{"formula": "Cd₂Sr₂KSb₃", "sg": "Pnma, orthorhombic", "case": "Mössbauer hyperfine parameters of 121Sb", "xc": "r2SCAN+rVV10", "site-averaged isomer shift δ_IS (rel. to InSb) [mm/s]": 0.93}
{"formula": "Mg₃PbLi₂O₆", "sg": "C2/m, monoclinic", "xc": "r2SCAN", "bulk elastic modulus [GPa]": 129}
{"formula": "KInGe2O6", "sg": "C2/c", "xc": "r2SCAN", "calculated smallest direct band-gap energy E_g,dir [eV]": 3.33}
{"formula": "Ru₃Mo", "sg": "Pmm2, orthorhombic", "xc": "r2SCAN", "reflectivity (450 nm) [%]": 69, "reflectivity (550 nm) [%]": 66, "reflectivity (633 nm) [%]": 66, "reflectivity (650 nm) [%]": 66}
{"formula": "CeLi₃S₃", "sg": "R3̄, rhombohedral", "xc": "r2SCAN", "total magnetic moment per atom [μB/atom]": 0.14}
{"formula": "PdLi₂NaF₈", "sg": "P2/m, monoclinic", "xc": "r2SCAN shifted to the HSE06 gap", "zero-frequency electronic refractive index": 1.61, "optical permittivity ε_opt": 2.59, "n(589 nm)": 1.64, "long-wavelength Δn": 0.144, "birefringence Δn at 589 nm": 0.166, "Abbe number (ν_d)": 26}
{"formula": "Ca2RhCu3Ge4", "sg": "P-4m2", "xc": "r2SCAN", "reflectivity (450 nm) [%]": 41, "reflectivity (550 nm) [%]": 59, "reflectivity (633 nm) [%]": 69, "reflectivity (650 nm) [%]": 71}
{"formula": "tetragonal CoSe", "sg": "P4/nmm", "xc": "r2SCAN + SOC", "Co orbital moment for magnetization along [1 1̄ 0] [Bohr magnetons]": 0.091, "m_L(Co) with spins along the c direction [Bohr magnetons]": 0.075}
{"formula": "Y2NiPt2", "sg": "Immm", "xc": "r2SCAN", "EFG tensor eigenvalue V_zz for Y [×10²¹ V/m²]": -5.25, "Y quadrupolar asymmetry parameter η_Q": 0.41, "EFG tensor eigenvalue V_zz for Ni [×10²¹ V/m²]": 2.53, "Ni quadrupolar asymmetry parameter η_Q": 0.45, "Ni NQCC (absolute value) [MHz]": 9.90, "highest Ni NQR frequency [MHz]": 5.12}
{"formula": "orthorhombic Mo₉Se₁₁", "xc": "r2SCAN", "d_NN(Mo–Se) [Å]": 2.52}
{"formula": "CuBa₂NaH₆", "sg": "Fm3̄m, cubic", "xc": "r2SCAN shifted to the HSE06 gap", "zero-frequency electronic refractive index": 2.41, "optical permittivity ε_opt": 5.81, "n(589 nm)": 2.77, "photon energy at which the direct absorption coefficient reaches 1 μm⁻¹ [eV]": 1.80, "calculated absorption onset energy minus bandgap [eV]": 0.11, "photon energy at which the direct absorption coefficient reaches 10 μm⁻¹ [eV]": 2.64}
{"formula": "CuN₄O₁₀", "sg": "P2₁/m, monoclinic", "xc": "r2SCAN+rVV10 shifted to the HSE06 gap", "photon energy at which the direct absorption coefficient reaches 1 μm⁻¹ [eV]": 3.42, "calculated absorption onset energy minus bandgap [eV]": 0.01, "photon energy at which the direct absorption coefficient reaches 10 μm⁻¹ [eV]": 3.42, "direct contribution to the absorption coefficient at 589 nm [per μm]": 0.00, "theoretical maximum power conversion efficiency of a 0.5 μm thick solar cell from direct absorption [%]": 1.6}